CH3CH2C(a) → CH3CHC(a) + H(a) on the Ir(211) facet by rev-vdW-DF2 (remark: this method missed its lab check) -> Ea from the adsorbed reactant 0.47 eV
CCHCHCHCHC(a) → CCHCHCCHC(a) + H(a) on the Ru(0001) facet by optB88-vdW//rev-vdW-DF2 (remark: the same calculation in rev-vdW-DF2 missed its lab check) -> Ea from the adsorbed reactant 0.61 eV
CH2CO(a) → CH2C(a) + O(a) on the Mo(111) facet by optB88-vdW//rev-vdW-DF2 (remark: the same calculation in rev-vdW-DF2 missed its lab check) -> Ea from the adsorbed reactant 0.50 eV, saddle-point energy with respect to the gaseous reactant -2.19 eV
decomposition of adsorbed CHOH to adsorbed CH and adsorbed OH on Si/Ti-terminated Ti5Si3(0001) by rev-vdW-DF2 (remark: this method missed its lab check; the program warned about an electronic state) -> Ea from the adsorbed reactant 0.13 eV
AlH2(N(CH3)2)* → AlH2* + N(CH3)2* on Al/Co-terminated CoAl(110) by optB88-vdW//rev-vdW-DF2 (remark: the same calculation in rev-vdW-DF2 missed its lab check) -> Ea from the adsorbed reactant 0.97 eV, saddle-point energy with respect to the gaseous reactant -2.42 eV
surface reaction CH3F* → CH3* + F* on the Si-terminated IrSi(011) surface (axes b < a < c) by r2SCAN+rVV10//rev-vdW-DF2 (remark: the same calculation in rev-vdW-DF2 missed its lab check; a structure isn't fully relaxed) -> Ea from the adsorbed reactant 0.39 eV, saddle-point energy with respect to the gaseous reactant -0.06 eV
Cl atom transfer from adsorbed AlHCl to the Al-terminated RuAl(100) surface, leaving AlH* by RPBE//rev-vdW-DF2 -> Ea from the adsorbed reactant 0.48 eV
reaction ScCpCl* → Sc(Cp)* + Cl* on Al/Sc-terminated Al3Sc(111) by r2SCAN+rVV10//rev-vdW-DF2 (remark: the same calculation in rev-vdW-DF2 missed its lab check; the saddle has no imaginary mode on a rigid slab) -> Ea from the adsorbed reactant 0.76 eV
decomposition of adsorbed CH2CCH to adsorbed CH2C and adsorbed CH on N/Ti-terminated TiN(100) by RPBE//rev-vdW-DF2 -> Ea from the adsorbed reactant 2.30 eV
reaction Ni(iPr-amd)2* → Ni(CH3CH(CH2)NC(CH3)NCH(CH3)CH3)(iPr-amd)* + H* on Al/Ni-terminated NiAl(110) precovered with 8.5 H per nm², 1.64 nm² cell, iPr-amd: N,N'-diisopropylacetamidinate by r2SCAN+rVV10//rev-vdW-DF2 (remark: the same calculation in rev-vdW-DF2 missed its lab check on clean surfaces' barriers) -> Ea from the adsorbed reactant 1.25 eV
NH3_ads → NH2_ads + H_ads on aluminum-terminated theta-phase CuAl2(001) by optB88-vdW//rev-vdW-DF2 (remark: the same calculation in rev-vdW-DF2 missed its lab check) -> Ea from the adsorbed reactant 0.86 eV, saddle-point energy with respect to the gaseous reactant -0.05 eV
CH2NH2* → CHNH2* + H* on Al/Rh-terminated RhAl(110) by rev-vdW-DF2 (remark: this method missed its lab check) -> Ea from the adsorbed reactant 0.60 eV